TcBr3 (space group Pmmn); r2SCAN+rVV10; Tc phonon band center 191 cm⁻¹; Br phonon band center 127 cm⁻¹
AcBr3 (space group No. 176); r2SCAN+rVV10; Ac phonon band center 81 cm⁻¹; Br phonon band center 107 cm⁻¹
SrLaCoFeO6 (space group No. 8); r2SCAN+U; average phonon frequency ⟨ω⟩ 307 cm⁻¹; Debye temperature from the mean phonon frequency 589 K; largest frequency gap in the phonon band structure 0 cm⁻¹; E_ZPE 57.1 meV per atom; specific isochoric heat capacity cv at T = 298 K 0.466 J g⁻¹ K⁻¹
K2NaInCl6 (space group No. 14); r2SCAN+rVV10; K phonon band center 105 cm⁻¹; Na phonon band center 165 cm⁻¹; In phonon band center 135 cm⁻¹; Cl phonon band center 151 cm⁻¹
K6O2IBr (space group P4/mmm); r2SCAN+rVV10; K phonon band center 110 cm⁻¹; O phonon band center 265 cm⁻¹; I phonon band center 58 cm⁻¹; Br phonon band center 57 cm⁻¹
Al4As2O9 (space group No. 55); r2SCAN; Al phonon band center 450 cm⁻¹; As phonon band center 243 cm⁻¹; O phonon band center 501 cm⁻¹
ZnMnAl4Se8 (space group No. 81); r2SCAN+rVV10; Zn phonon band center 141 cm⁻¹; Mn phonon band center 167 cm⁻¹; Al phonon band center 314 cm⁻¹; Se phonon band center 150 cm⁻¹
SrB12H12 (space group No. 159); r2SCAN; Sr phonon band center 99 cm⁻¹; B phonon band center 726 cm⁻¹; H phonon band center 1388 cm⁻¹